LDA gives the neutral Ti_Mo defect in Ti4NbMo3C4 (R3m) (supercell of 24 atoms) a density of states within about 0.4 eV of the Fermi level of 0.793 states/eV per atom.
GGA-PBEsol gives the N_O defect (5-fold site) in güggenite (MgCu2O3) (dopant: N, 16.7%) a density of states within about 0.4 eV of the Fermi level of 0.356 states/eV per atom.
GGA-PBEsol predicts that the neutral V_Ga defect in MgPt2Zn2Ga2 (R-3m) (supercell of 28 atoms) has a density of states within about 0.4 eV of the Fermi level of 0.312 states/eV per atom.
GGA-PBEsol predicts that NbW3CN3 (P-6m2) has a density of states within about 0.4 eV of the Fermi level of 0.346 states/eV per atom.
GGA-PBEsol gives the Bi_Zr defect (next to 6 N) in Hf2Zr2CN3 (P3m1) (1 of 8 replaced) a density of states within about 0.4 eV of the Fermi level of 0.263 states/eV per atom.
GGA-PBEsol gives the neutral Sn_Au defect in SrAu2ZnSn (I-4m2) (supercell of 25 atoms) a density of states within about 0.4 eV of the Fermi level of 0.425 states/eV per atom.
HSE predicts that CaScCu2Ge2 (P-3m1) has a density of states within about 0.4 eV of the Fermi level of 0.287 states/eV per atom.
HSE predicts that Ta2FeB2 (P4/mbm) has a density of states within about 0.4 eV of the Fermi level of 0.230 states/eV per atom, a spin polarisation near the Fermi level of -3.89 % and a largest spin moment on one atom of 2.630 μB.
HISS gives the Pt_Ir defect in TaIrNiZn (I-4m2) (1 of 8 replaced) a density of states within about 0.4 eV of the Fermi level of 0.387 states/eV per atom.
HSE predicts that Ru substituting for Co in FeCoSi (P-62m) (1 in 9) has a density of states within about 0.4 eV of the Fermi level of 0.176 states/eV per atom, a spin polarisation near the Fermi level of 19.60 %, a net spin moment of the cell of 32 μB and a largest spin moment on one atom of 3.055 μB.
r²SCAN predicts that a neutral Rh vacancy (site 1 of 3) in La2Rh4CuSn3 (P-4m2) (30-atom cell) has a density of states within about 0.4 eV of the Fermi level of 0.589 states/eV per atom.
HISS predicts that ordered In0.5Al0.5S (C2/m) has a density of states within about 0.4 eV of the Fermi level of 0.023 states/eV per atom.
BEEF-vdW gives the Pt_Cu defect in Ti2Ta2Ru3Cu (R3m) (1 of 4 replaced) a density of states within about 0.4 eV of the Fermi level of 0.836 states/eV per atom.
r²SCAN gives a neutral Ca interstitial in Ca3La2 (R-3m) (35-atom cell) a density of states within about 0.4 eV of the Fermi level of 1.278 states/eV per atom.
GGA-PBEsol gives the neutral V_Zr defect in ZrCr2Al4 (I4/mmm) (supercell of 28 atoms) (remark: doubtful: the cells may differ in a second way, such as a distortion that only some of them made, so their differences needn't come from the stated change) a density of states within about 0.4 eV of the Fermi level of 0.721 states/eV per atom.
HSE12 gives Nb substituting for Mo in W2MoAl (Ama2) (1 in 8) a density of states within about 0.4 eV of the Fermi level of 0.281 states/eV per atom.
v2-sregTM predicts that AuSe6Br2 (P-1) (remark: doubtful: the average over energy may be far from the value at the Fermi level itself, and can even change the other way) has a density of states within about 0.4 eV of the Fermi level of 0.294 states/eV per atom.
HSE gives Hf substituting for Nb (site 1 of 5) in Nb5V3C3N5 (P3m1) (5% Hf) (remark: doubtful: the cell isn't fully relaxed) a density of states within about 0.4 eV of the Fermi level of 0.381 states/eV per atom.
HSE gives the neutral V_Al defect (next to 8 Rh) in Rh3CuAl4 (Pmmm) (supercell of 32 atoms) a density of states within about 0.4 eV of the Fermi level of 0.301 states/eV per atom.
r²SCAN+D3(BJ)-ATM+SOC gives Ti6AlAs2 (P-62m) a density of states within about 0.4 eV of the Fermi level of 0.527 states/eV per atom.
rev-vdW-DF2 predicts that the Sn_Te defect in kotulskite (palladium monotelluride) (1 of 16 replaced) has a density of states within about 0.4 eV of the Fermi level of 0.528 states/eV per atom.
HISS predicts that La3InGe (Fmmm) has a density of states within about 0.4 eV of the Fermi level of 0.602 states/eV per atom.
HSE predicts that Bi substituting for Si in MgLaRhSi2 (I-4m2) (1 in 10) has a density of states within about 0.4 eV of the Fermi level of 0.309 states/eV per atom.
OFR2 gives the neutral Ti_Al defect in Ti2ZnAl (P4/mmm) (supercell of 32 atoms) a density of states within about 0.4 eV of the Fermi level of 0.994 states/eV per atom.
HSE12 gives HfZr5GaSb2 (Amm2) a density of states within about 0.4 eV of the Fermi level of 0.276 states/eV per atom.
r²SCAN-L gives a neutral Sr vacancy (site 2 of 2) in Sr3NbAl2O9 (P-3m1) (45-atom cell) a density of states within about 0.4 eV of the Fermi level of 0.459 states/eV per atom.
MGGAC predicts that the neutral V_Mg defect in MgMnSi (P4/nmm) (supercell of 24 atoms) has a density of states within about 0.4 eV of the Fermi level of 0.492 states/eV per atom, a spin polarisation near the Fermi level of -17.09 %, a net spin moment of the cell of 19.52 μB and a largest spin moment on one atom of 2.662 μB.
r²SCAN gives the Mn_Ni defect (site 3 of 4) in Ca3Ni8In (R3m) (dopant: Mn, 4.17%) a density of states within about 0.4 eV of the Fermi level of 0.737 states/eV per atom, a spin polarisation near the Fermi level of -16.51 %, a net spin moment of the cell of 6.378 μB and a largest spin moment on one atom of 3.601 μB.
MS-B86bl gives La8As3P3N (R-3m) a density of states within about 0.4 eV of the Fermi level of 0.550 states/eV per atom.
vdW-DF2 gives Cu2SnTe3 (Imm2) a density of states within about 0.4 eV of the Fermi level of 0.245 states/eV per atom.
GGA-PBEsol predicts that the Hg_In defect (site 2 of 3) in Sr2RhPd3In4 (C222) (1 of 12 replaced) has a density of states within about 0.4 eV of the Fermi level of 0.505 states/eV per atom.
r²SCAN-L gives Zr6SiSb2 (P31m) (remark: doubtful: the average over energy may be far from the value at the Fermi level itself, and can even change the other way) a density of states within about 0.4 eV of the Fermi level of 0.609 states/eV per atom.